First-principles data

Calculations on the gas-phase reaction C6H6 → cyclo[CCHCHCHCHCH] + H with rev-vdW-DF2//PBE0-D3(BJ) yield a Δ$_{r}$H(298 K) of 464.6 kJ mol⁻¹.
Calculations on the reaction O-AlMe(OiPr)* + H2O → O-Al(OH)(OiPr)* + CH4 (co-reactant's ligand exchange; following O-H* + AlMe2(OiPr) → O-AlMe(OiPr)* + CH4; the grafted Al is bonded to two O of the surface) on amorphous InGaZnO$_{4}$ with 6.9 OH groups per square nanometer (slab model with a 1.16 nm² lateral cell) with rev-vdW-DF2//r2SCAN+rVV10 (remark: r2SCAN+rVV10 missed its lab check on barriers; one patch of a glass that a learned potential made) yield an E$_{a}$ (relative to the adsorbed state) of 1.28 eV, a transition-state energy relative to the separated reactants of 0.47 eV and a reverse barrier height with respect to the products in their adsorbed state of 1.96 eV.
With BEEF-vdW on rev-vdW-DF2 geometries, we obtain for an ordered monolayer of the thiol C10H5F17S (R-SH → RS* + ½ H2, R = 1H,1H,2H,2H-perfluorodecyl) on bare Ag(111) (2.32 molecules per nm², 1 per cell) (remark: this kind of calculation missed its lab check; without the metal adatoms that real thiolates bind; such changes were mostly too negative) an overlayer-induced change in work function ΔW of 0.43 eV.
With transition-state theory on optB88-vdW//r2SCAN+rVV10, we obtain for the reaction Mo(C6H6)2 → C12H11Mo* + H* (by C-H scission) at a full inhibitor layer of butanethiol (bound by BuSH → C4H9* + S* + ½ H2; 2.7 per nm²), less one molecule per cell, on clean W(110) surface (1.48 nm² surface unit cell, gas-phase pressure of 10 Pa) (remark: not checked against measurements; a by-product's leaving isn't counted; a higher saddle may lie on the way; a spectator ligand has slipped on or left its metal; a structure isn't fully relaxed; an unconfirmed saddle; assumes that the H is carried off; other bonds change too; the inhibitors move aside, over an unknown barrier; with estimated vibrations) a log10 of the net rate per site in s⁻¹ at 150 °C, for this reaction in the absence of competing ones of 4.1, a log10 of the net rate per site in s⁻¹ at 250 °C, for this reaction in the absence of competing ones of 4.2 and a log10 of the net rate per site in s⁻¹ at 350 °C, for this reaction in the absence of competing ones of 4.1.
Calculations on a supported Cu_3 cluster on bare GaN(10$\bar{1}$0) (most stable structure located, not reacted with the substrate) with rev-vdW-DF2 (remark: the same calculation in r2SCAN+rVV10 missed its lab check) yield an energy gain per atom on clustering of isolated adatoms (positive if clustering is favourable) of 0.53 eV, an E$_{detach}$ (one atom to an isolated adatom) of 0.79 eV, an energy per metal atom referenced to the bulk phase of the metal of 0.88 eV and a mean adsorption energy per atom relative to free atoms (positive = exothermic) of 2.72 eV.
With r²SCAN, we obtain for an In atom (bonded to 5 O; 3.08 Å from the defect) at interstitial H (charge +1; as a hydroxyl; nearest metals In at 2.5 Å, Zn at 2.7 Å, In at 2.8 Å, Ga at 2.9 Å and In at 3.1 Å) in amorphous multicomponent oxide with In, Ga and Zn cations in a mole ratio of 2:1:2 (remark: such values missed their lab check, which had only other elements; a learned potential made the glass) a C_Q (e²qQ/h) of ¹¹⁵In of 173 MHz and a η$_{Q}$ of 0.71.
With r2SCAN on r2SCAN+rVV10 geometries, we obtain for a surface O atom (bonded to 3 Ru, and to Si of the adsorbate; 0.2 Å above the adsorbate-free surface's top heavy atom) beside reacted SiH(NMe2)3 (split into C6H18N3Si (on O) and H (on Ru)) on 0.25 ML O(hcp)/Ru(0001)-(2×2) (adsorbed at an areal density of 0.99/nm²) (remark: other products may be lower) a net Bader charge of the oxygen atom in the ground state of -1.33 e and a net Bader charge of the core-ionized oxygen atom, core-hole charge included of -0.88 e.
Calculations on the gas-phase reaction Ru(chd)(CO)2 + Si(OH)(CH3)(OSiH3)2 → RuH(OSi(CH3)(OSiH3)2)(chd)(CO)2 (second reactant: a molecular model of a silanol beside a methyl; surface modeled: a low-k organosilicate; chd: 1,3-cyclohexadiene) with PW6B95-D3(BJ)//ωB97X-D3(BJ) (remark: not checked against measurements; part of the path wasn't followed, so the barrier may be higher) yield an activation enthalpy at 298 K relative to the separated reactants on the singlet surface of 67.9 kJ mol⁻¹.
Calculations on layered hexagonal (held flat) GaN with La on 16.7% of the cation sites (clamped to the wurtzite phase's (0001) plane at 0% biaxial strain, one quasi-random Ga40La8N48 cell) with PBEsol (remark: not checked against measurements) yield a total energy difference with respect to the wurtzite-phase film of 423.2 meV per formula unit.
Calculations on the initial uptake of Mo(C6H6)2 after the inhibitor aniline (100 Pa; a full layer wherever it stays) on bare TiN(100) vs. a-SiO$_{2}$, σ(OH) = 4.1 nm⁻² (at 10 Pa precursor) with transition-state theory on optB88-vdW//r2SCAN+rVV10 (no better than guessing on published processes) (remark: r2SCAN+rVV10 missed its lab check on sticking probabilities; first steps on ideal surfaces, not a film's selectivity; one patch of a glass that a learned potential made; the limits are for a further step that takes 1 s or no time; the slab has a lower form; this approach missed its lab check on selectivity; uptake on SiO2 may be too low; uptake on TiN(100) is rough) yield a lower limit of the base-10 logarithm of the rate of uptake on TiN(100) relative to that on SiO$_{2}$ at 150 °C of -45.5, a lower limit of the base-10 logarithm of the rate of uptake on TiN(100) relative to that on SiO$_{2}$ at 250 °C of -37.1, a lower limit of the base-10 logarithm of the rate of uptake on TiN(100) relative to that on SiO$_{2}$ at 350 °C of -31.1, an upper limit of lg(R_TiN(100)/R_SiO$_{2}$) at T = 150 °C of -42.1, an upper limit of lg(R_TiN(100)/R_SiO$_{2}$) at T = 250 °C of -31.4 and an upper limit of lg(R_TiN(100)/R_SiO$_{2}$) at T = 350 °C of -24.1.
With transition-state theory on r2SCAN+rVV10, we obtain for one adsorbed Ni atom on an Mo(110) substrate (remark: this method missed its lab check on barriers) a single-path hopping rate in the most favourable direction at 25 °C of 110000 s⁻¹, a single-path hopping rate in the most favourable direction at 100 °C of 2.9e+06 s⁻¹, a single-path hopping rate in the most favourable direction at 250 °C of 1.2e+08 s⁻¹ and a single-path hopping rate in the most favourable direction at 400 °C of 9.9e+08 s⁻¹.
With rev-vdW-DF2, we obtain for cadmium on the boron site in freestanding monolayer h-BN (remark: depends on the cell's size; a lower bound, as the guest's own compounds aren't counted; not checked against measurements) a defect formation energy in the neutral charge state, B-rich limit, hcp Cd reference of 8.15 eV and a defect formation energy in the neutral charge state, N-rich limit, hcp Cd reference of 5.60 eV.
With PBEsol, we obtain for the Σ5 (310)[001] symmetric tilt grain boundary in CsCl-type NiAl (remark: not checked against measurements) a GB energy of 1.160 J/m^2.
Calculations on Zn in place of one Si atom in the top plane of the Si-terminated TaSi2(10-12) surface with rev-vdW-DF2 yield a Zn height above the topmost atoms of the clean surface of 0.19 angstrom, a Zn offset from the lattice site of 0.23 angstrom, a Zn–Si nearest-neighbour distance of 2.63 angstrom, a Zn–Ta nearest-neighbour distance of 2.73 angstrom, a Bader charge of the zinc atom of -0.12 e and a maximum displacement of the host atoms of 0.07 angstrom.
Calculations on an isolated slab with 5 metal-atom layers built from bulk Fm-3m HfO$_{2}$ in the (111) orientation (double-sided H$_{2}$O adsorption, 4 per side per 44 Å² cell) with LDA on r2SCAN+rVV10 geometries (remark: not checked against measurements; the film left that phase as it relaxed, and what it became depends on the search; some molecules are loosely bound and turn easily; sensitive to the arrangement of H) yield a magnitude of the vacuum-level offset between the two faces of 0.07 eV.
With r2SCAN + Landauer transport, we obtain for interstitial C at the asymmetric 61.9° grain boundary (1 -5 5)/(-7 -1 1) (Σ17) in fluorite CoSi2 (site ranked 97 of 107 from the most stable by a learned potential, 0.99 solute atoms per nm²) (remark: this method missed its lab check on pure metals' clean boundaries; may not be converged) a ΔRA relative to the clean boundary of 0.16 fΩ m², an ASR (area-specific resistance) of 3.13 fΩ m², a mean electron reflectivity seen from the (1 $\bar{5}$ 5) grain of 71.5 %, a mean electron reflectivity seen from the ($\bar{7}$ $\bar{1}$ 1) grain of 71.2 % and a specific Landauer conductance (per unit area) of 0.2280 ×10¹⁵ S/m².
Calculations on an O atom (bonded to 2 In and 2 Zn at 1.96 to 2.22 Å) in amorphous In-Ga-Zn oxide (In:Ga:Zn = 2:1:1) (defect-free, quenched sample 3) with r2SCAN with semicore states (remark: such values missed their lab check; a learned potential made the glass) yield a ¹⁷O C_Q of 2.18 MHz.
With ωB97X-D3(BJ), we obtain for the gas-phase reaction HfI4 + cyclo[OSiH2OSiH2OSiH2] → Hf(OSiH2OSiH2OSiH2I)I3 (second reactant: a molecular model of a siloxane ring of three Si; surface modeled: silica) (remark: the new group bends back onto the metal, which a surface may not allow; the bond is only partly broken in the product) a hafnium–iodine distance across the broken bond in the product of 3.12 angstrom, a product Mayer bond order for the broken hafnium–iodine bond of 0.34, a Hf–O internuclear separation for the product's new bond of 1.91 angstrom, a Mayer bond index for the Hf-O bond formed in the product of 1.09, a Si–I internuclear separation for the product's new bond of 2.46 angstrom and a Mayer bond index for the Si-I bond formed in the product of 1.00.
With LAK on r2SCAN geometries, we obtain for an O atom (bonded to 1 In and 2 Zn at 1.87 to 2.07 Å) in amorphous oxide of In and Zn in the atomic ratio 5:1 (pristine, quenched model 2) (remark: such values missed their lab check; a learned potential made the glass) a ¹⁷O C_Q of 4.54 MHz.
With r2SCAN+rVV10//PBE0-D3(BJ), we obtain for the gas-phase reaction AlH(CH3)Cl → Al(CH3) + HCl (remark: the same calculation in ωB97M-V missed its lab check on main-group barriers; the saddle lies below the separated products) an Eyring activation enthalpy at 298 K (single step) of 279.6 kJ mol⁻¹.
With B2GP-PLYP-D3(BJ)//ωB97X-D3(BJ), we obtain for the gas-phase electron-impact dissociative ionization Ga(OH) + e⁻ → Ga⁺ + OH + 2e⁻ (remark: not checked against measurements) a reaction threshold energy from thermochemistry at 0 K of 10.65 eV.
Calculations on an O atom (bonded to 3 Ga; 3.25 Å from the defect) at an O vacancy (charge 0; the missing O was bonded to 1 In and 2 Ga; nearest metals Ga at 1.6 Å, Ga at 1.7 Å, In at 2.2 Å, In at 3.3 Å and Ga at 3.5 Å) in amorphous oxide of In and Ga in the atomic ratio 1:2 with LAK on r2SCAN geometries (remark: such values missed their lab check; a learned potential made the glass) yield a ¹⁷O C_Q of 5.93 MHz.
With r2SCAN on r2SCAN+rVV10 geometries, we obtain for a surface Ru atom (bonded to 6 Al and 4 Ru, and to C and O of the adsorbate; 0.1 Å above the adsorbate-free surface's top heavy atom; one of 3 alike) beside intact adsorbed W(CO)6 on clean RuAl(110) (adsorbed at an areal density of 1.00/nm²) (remark: at best metastable, as a reacted form is lower) a net Bader charge of the ruthenium atom in the ground state of -1.41 e, a net Bader charge of the core-ionized ruthenium atom, core-hole charge included of -1.31 e and a max–min spread in initial-state Ru 3d5/2 chemical shifts among like atoms of 0.12 eV.
With PBEsol, we obtain for the band of the antisymmetric C-H stretch of CH3 bonded to Si (4 modes per cell) at the reacting site after the step O-H* + SiMe2(NMe2)2 → O-SiMe2(NMe2)* + HNMe2 on hydroxylated α-Al2O3(0001), with 15.3 bridging OH per nm² (1.4 nm² cell) (remark: not checked against measurements; the product may have lower forms) an out-of-plane IR intensity per cell of 19 km/mol.